## Zr$_{3}$TaC$_{2}$N$_{2}$ [R$\bar{3}$m]
PET-OMAD-S (machine-learned potential) results
formation energy: -1.44 eV per atom

## W$_{4}$Mo$_{3}$ [C2/m]
MACE-MPA-0 (machine-learned potential) results
formation energy: 0.00 eV per atom

## Ta$_{3}$Nb$_{2}$Te$_{4}$ [Cm]
r2SCAN results
remark: doubtful: it relaxed to a cell whose proportions differ from the given one's by over 8%
formation energy: -0.30 eV per atom

## NbSn$_{2}$TeS$_{3}$Se$_{2}$ [Cm]
MACE-MPA-0 (machine-learned potential) results
remark: doubtful: it includes the strain energy of another functional's geometry
formation energy: -0.43 eV per atom

## NiPS [Pca2$_{1}$]
r2SCAN results
formation energy: -0.43 eV per atom

## Sc$_{5}$As$_{3}$Se$_{3}$ [Pmm2]
PBEsol results
formation energy: -1.05 eV per atom

## In$_{4}$AsSb$_{3}$ [I$\bar{4}$2m]
r2SCAN results
formation energy: -0.27 eV per atom

## LaCuRhGe$_{2}$ [I$\bar{4}$m2]
PET-OMAD-S (machine-learned potential) results
formation energy: -0.70 eV per atom

## Ta$_{3}$Ir$_{2}$PdGaAl$_{2}$ [Amm2]
PBEsol results
formation energy: -0.56 eV per atom

## MnFe$_{3}$ [P4/mmm]
r2SCAN results
remark: doubtful: it includes the strain energy of another functional's geometry
formation energy: 0.16 eV per atom

## Sc4Ag2ZnCd [C2/m]
r2SCAN-L results
remark: doubtful: it includes the strain energy of another functional's geometry
formation energy: -0.26 eV per atom

## Nb$_{4}$AlGeC$_{2}$ [P$\bar{6}$m2]
rev-vdW-DF2 results
remark: doubtful: it includes the strain energy of another functional's geometry
formation energy: -0.56 eV per atom